Zn15Cu2Zr2 in R-3m by linear response in r²SCAN → dimensionless e-ph coupling constant 0.37
Y4N3 in R-3m by linear response in r²SCAN → dimensionless e-ph coupling constant 0.21